First-principles data

With r2SCAN, we obtain for an O atom (bonded to 2 In, 1 Ga and 1 Zn; 3.60 Å from the defect) at an O vacancy holding one H (charge -1; as H on metal; the missing O was bonded to 1 In, 1 Ga and 1 Zn; nearest metals In at 1.8 Å, Zn at 1.9 Å, Ga at 2.1 Å, In at 2.7 Å and In at 3.5 Å) in amorphous form of InGaZnO4 (remark: not checked against measurements; a learned potential made the glass; it may ionize in a larger cell; metals trap two of the electrons, and in HSE06 such forms are almost never as stable as charge +1; without the cell's charged background, about 0.2 eV higher per unit of positive charge; with the core hole its sign may differ) an O 1s binding energy shift in the initial-state approximation, relative to the O mean in the pristine film of 0.58 eV and a change in the atom's initial-state O 1s binding energy on introducing the defect of 0.10 eV.